{"compound": "AlSe₃TeTlZn", "space_group": "P1", "method": "DD-r2SCANH", "theoretical bandgap [eV]": 1.57}
{"compound": "MoS₄Zr", "space_group": "Pmmn", "system": "uniaxial [100] strain of +2.4%", "method": "OFR2", "theoretical bandgap [eV]": 0.00}
{"compound": "Cs₂HgNa₂P₂", "space_group": "R3̄m", "method": "PBEsol", "softest optical mode frequency at q = 0 (negative if unstable) [1/cm]": 38.43}
{"compound": "CoFeNbSi", "space_group": "F4̄3m", "method": "BEEF-vdW", "remark": "without LO-TO splitting", "top zone-centre optical mode [1/cm]": 287}